First-principles data

r2SCAN+rVV10 run on Y3SnTe2 (space group C2/c) finished: Y 4d contribution to N(EF) in states per eV per Y atom = 0.51, Sn 5s contribution to N(EF) in states per eV per Sn atom = 0.003, Sn 5p contribution to N(EF) in states per eV per Sn atom = 0.12, Te 5s contribution to N(EF) in states per eV per Te atom = 0.003, Te 5p contribution to N(EF) in states per eV per Te atom = 0.058